Q: What does HSE give for a substitutional S atom complexed with a substitutional Mg atom (SC–MgC) in cubic diamond (C) (charge +1, spin 1/2, about C3v symmetry, nucleus: C with 4 C at 1.50 to 1.55 Å, 2.4 Å from the atom with the most spin, mean of 3 alike)?
A: The ¹³C Fermi contact term a is 5.73 MHz, the ¹³C anisotropic hyperfine parameter b (A∥ = a + 2b) is 1.58 MHz, the Voronoi spin population of the atom is 0.010 electrons, the integrated s spin density inside the atomic PAW sphere is 0.001 electrons and the local p-channel spin population (PAW-sphere projection) is 0.006 electrons.

Task: estimate the HSE result for P on Si's site next to a vacancy of Si in 3C-SiC (F-43m) (3C polytype, charge 0, spin 3/2, about Cs symmetry, nucleus: C with 3 Si at 1.83 to 1.84 Å, 3.38 Å from the atom with the most spin, mean of 2 alike).
Answer: ¹³C Fermi contact term a 44.2 MHz, ¹³C anisotropic hyperfine parameter b (A∥ = a + 2b) 19.0 MHz, Voronoi spin population of the atom 0.662 electrons, integrated s spin density inside the atomic PAW sphere 0.030 electrons and local p-channel spin population (PAW-sphere projection) 0.328 electrons